formula; method; remark; electronic energy change of the reaction, ΔE [eV]; ΔrG at 200 °C, pi = 1 bar for every gas [eV]; ΔrG at 300 °C, pi = 1 bar for every gas [eV]; ΔrG at 400 °C, pi = 1 bar for every gas [eV]
reaction 2 AlH3(N(CH3)3)(g) + MoO2Cl2(g) → Mo(s) + 2 AlCl(g) + N(CH3)3(g) + HCN(g) + 2 CO(g) + 7 H2(g); RPBE//rev-vdW-DF2; this method missed its lab check, putting depositions too far uphill; 6.48; -1.09; -2.43; -3.77